- barium hexafluoridoplatinate(IV) [R-3], temperature: 300: Boltzmann equation in PET-MAD, on a structure that the potential relaxed and DFT didn't relative weight of the Wigner coherence term in κ_lat at 300 K (BTE with an ML interatomic potential) 6 %, proportion of heat-carrying phonon scattering due to 4-phonon interactions at 300 K (Peierls-Boltzmann equation, machine-learning force field) 17 %, phonon MFP at 50% of cumulative κ_L at 300 K from the Boltzmann transport equation with an MLIP 11.2 nm
- Cu₂BeZn [P4/mmm]: DFT-r2SCAN theoretical density 7.62 g/cm³, E_coh 3.37 eV per atom, total density of states (TDOS) at E_F 0.237 per eV per atom
- LaTe5 [P4/nmm]: r²SCAN+rVV10 degree of current spin polarization (negative when minority-spin dominated) 0.0 %, RMS Fermi velocity v_F,rms 11.06 10⁵ m/s, minimum plasma frequency over all directions 0.53 eV, resistivity × mean free path (ρλ) 14.7 10⁻¹⁶ Ω m², ρλ along the best axis 9.8 10⁻¹⁶ Ω m², largest plasma energy ħω_p along any direction 8.32 eV
- Pa₂AsP [R-3m]: DFT-PBEsol line resistivity at 8 nm linewidth and 300 K (square cross-section) 30.4 micro-ohm cm
- Mg₃NiPd₂Sn₃ [I-4m2]: DFT-r2SCAN volume per atom 20.1 Å³ per atom
- MgMoO₄·H₂O [P-1]: DFT-HSE06 computed band gap 5.70 eV
- La₂ScBi₃Te₂ [I4/mmm]: DFT-PBEsol ρ(300 K) 16.0 micro-ohm cm
- PbBi₂Po₂Te₂ [R-3m]: derived from perturbation theory for the dielectric response (r²SCAN) maximum refractive index n over all polarization directions 5.85, ⟨Z*⟩(Pb) 6.26 e